Simulation summary

crystal & system & functional & remark & result \\
\hline
amorphous SiO$_{2}$ with 4.1 Si-CH$_{3}$ groups/nm² & Cl atom (in Cl3Si; bonded to Si; one of 3 alike) of reacted SiCl4 (split into Cl3Si (on O) and Cl (on Si)), coverage = 0.69/nm2 & HSE06 ΔSCF on r2SCAN+rVV10 geometries & its lab check passed, but had no case like this; one small patch, and a learned potential made the glass; other products may be lower & core-level Cl 2p3/2 binding energy (from the vacuum level of the adsorbate-free surface, calibrated to one measured line) 205.35 eV \\
pristine Ru(0001) & Cl atom (in Cl3Si; bonded to Si) of reacted SiCl4 (split into Cl3Si (on Ru) and Cl (on Ru)), coverage = 0.99/nm2 & PBEsol ΔSCF on r2SCAN+rVV10 geometries & its lab check passed, but had no case like this; other products may be lower & core-level Cl 2p3/2 binding energy (from the Fermi level, calibrated to one measured line) 199.04 eV \\
bare (100)-oriented silicon surface with asymmetric dimers in a primitive (2×2) pattern & Cl atom (bonded to Si of the surface) of reacted ClF3 (split into Cl (on Si) and 3 × F (on Si)), coverage = 0.85/nm2 & HSE06 ΔSCF on r2SCAN+rVV10 geometries & other products may be lower & core-level Cl 2p3/2 binding energy (from the vacuum level of the adsorbate-free surface, calibrated to one measured line) 203.89 eV \\
p(2×2)-O/Ir(111) (0.25 ML, fcc hollow) & Cl atom (bonded to Hf, and to Ir of the surface; one of 2 alike) of intact adsorbed HfCl4, coverage = 0.98/nm2 & PBEsol ΔSCF on r2SCAN+rVV10 geometries & its lab check passed, but had no case like this & core-level Cl 2p3/2 binding energy (from the Fermi level, calibrated to one measured line) 198.39 eV \\